PBEsol predicts that the (001) surface plane of Sn2Cu (Pnma) (thickness t = 11.7 Å) has a work function of 4.5 eV. r²SCAN+D3(BJ) gives a two-dimensional crystal of ScHCl (R-3m) (1 monolayer) a height between the outermost atoms of 5.736 Å and a lattice constant a of 3.470 Å. GW (G₀W₀@r²SCAN) gives the In_Sn defect in SnH2F2 (P21) (on 1 of 6 sublattice sites) a calculated gap between filled and empty levels of 2.921 eV. r²SCAN+SOC predicts that BiZrSc (P4/nmm) has a volume of 24 Å³ per atom. N12 predicts that NbO (Pm-3m) has a density of states within about 0.4 eV of the Fermi level of 0.411 states/eV per atom. r2SCAN predicts that Co2ZnGe (P4/mmm) has a lattice constant a of 2.845 Å and a lattice constant c of 5.673 Å. optB86b-vdW gives the Mn_Ir defect (site 1 of 2) in IrTa (Pmma) (on 1 of 12 sublattice sites) (remark: doubtful: it includes the strain energy of another functional's geometry) a substitution energy of 1.5 eV. HSE06 predicts that Be4SeO7 (R3) has a formation energy of -1.2 eV per atom. r2SCAN gives the (100) surface plane of Sc2S2Se (Immm) (thickness t = 7.4 Å) an electron affinity of 3.9 eV. PBEsol gives CsIBrF (I4/mmm) (remark: doubtful) a hole mass (harmonic mean over directions) of 1.629 m_e. PBEsol predicts that the neutral Cu_i defect in Zr2MnIn2S6 (C2/m) (calculated in a cell of 33 atoms) (remark: not the ground state) has a net spin moment of the cell of 14 μB and a largest spin moment on one atom of 4.069 μB. revM06 predicts that BeRbF3 (P212121) has a calculated widest gap near the Fermi level of 10.79 eV and a calculated gap between filled and empty levels of 10.79 eV. r2SCAN gives the Mn_Hf defect (6-fold site) in Hf3Ge2 (P4/mbm) (on 1 of 18 sublattice sites) a density of states within about 0.4 eV of the Fermi level of 0.573 states/eV per atom, a spin polarisation near the Fermi level of 0.05 %, a net spin moment of the cell of 2.562 μB and a largest spin moment on one atom of 3.837 μB. BEEF-vdW gives the (10-10) surface plane of 2H delafossite AlCuO2 (thickness t = 9.9 Å) an electron affinity of 3.6 eV. MS-B86bl predicts that a (100) film of Mg4PdAl (about 10 Å thick, with Cd for the outermost Mg) has a density of states within about 0.2 eV of the Fermi level of 0.413 states/eV per atom. rev-vdW-DF2 gives the (10-10) surface of Mg3IrCu2 (P-3m1) (3.8 Å film) (remark: doubtful) a density of states within about 0.2 eV of the Fermi level of 0.307 states/eV per atom. mBEEF predicts that Al2CuNiCo (P3m1) (remark: doubtful: it includes the strain energy of another functional's geometry) has a formation energy of -0.3 eV per atom. EAM (force field) gives the (11-20) surface plane of AlCu2Ni (R3m) (thickness t = 6.5 Å) a surface energy of 1.6 J/m². r²SCAN+D3(BJ) gives the Ti_Nb defect in Nb6Mg3O11 (P-3m1) (on 1 of 12 sublattice sites) a net spin moment of the cell of 0.995 μB and a largest spin moment on one atom of 0.222 μB. r2SCAN gives the (010) surface plane of Al2InB2As5 (Cm) (thickness t = 7.5 Å) a surface energy of 0.7 J/m². HSE12 gives the neutral v_Mo defect (next to 4 Mo and 4 Ta) in Mo3Ta (P4/mmm) (calculated in a cell of 32 atoms) a density of states within about 0.4 eV of the Fermi level of 0.463 states/eV per atom. r²SCAN+rVV10 predicts that the Bi_Zr defect in TiZr2Pb3O9 (Cm) (on 1 of 6 sublattice sites) has a net spin moment of the cell of 1 μB and a largest spin moment on one atom of 0.172 μB. HSE06 gives the (10-11) surface plane of Ag2CaLi2As2 (R-3m) (thickness t = 11.2 Å) an ionization energy of 3.8 eV. HSE06 gives the neutral Ni_Ir defect in NiIr3B3 (R-3) (calculated in a cell of 28 atoms) a density of states within about 0.4 eV of the Fermi level of 0.275 states/eV per atom.